zirconium titanium nitride (Zr3Ti2N5) in C2/m, #12 by DFT (PBE) -> ΔEf -1.70 eV/atom
WMo2Ni2 intermetallic in C2/m, #12 by DFT (PBE) -> ΔEf 0.08 eV/atom
tin platinum selenide (SnPt2Se6) in C2/m, #12 by PBE+D3(BJ) -> mean layer spacing 5.157 angstrom
niobium selenide (NbSe2) in P63/mmc, #194 by PBE+D3(BJ) -> D(E) averaged from about 0.2 eV below to about 0.2 eV above EF 0.916 states/eV per atom
cadmium mercury zinc selenide (CdHgZn2Se4) in Pm, #6 by MACE-MPA-0 (machine-learned potential) -> volume per atom 27.0 Å³/atom
zinc titanium antimonide (ZnTiSb2) in R3m, #160, two-dimensional (2D) nanosheet, 2 layers by DFT-LDA (remark: doubtful) -> E_vac − E_VBM 4.68 eV
HfMoO5 in Pmn21 by PET-MAD-S 1.6 (machine-learned potential) -> volume per atom 14.3 Å³/atom
Ni2GeSi(110) slab in Pmm2, #25, 6.9 Å film by DFT (PBE) -> average distance from each atom to its closest neighbor 2.356 angstrom, film thickness (nucleus to nucleus) 4.825 angstrom, smallest interatomic separation 2.307 angstrom
SnGe3Si2N8 in Pm, #6 by DFT (PBEsol) -> calculated maximum gap around the Fermi energy 2.110 eV, calculated occupied-unoccupied gap 2.110 eV
strontium hafnium selenide (SrHfSe6), Va_Se^{×} (4-fold site) in a sheet, 32-atom cell, from the pure elements by DFT (PBE) (remark: doubtful) -> E_f 0.38 eV
NaTl-type LiZn(111) slab in Fd-3m, #227, 10.7 Å film by PBE+D3(BJ) (remark: doubtful: it includes the strain energy of another functional's geometry) -> surface energy per unit area 1.06 J m-2
Au in Fm-3m by r2SCAN meta-GGA -> D(E) averaged from about 0.4 eV below to about 0.4 eV above EF 0.288 states/eV per atom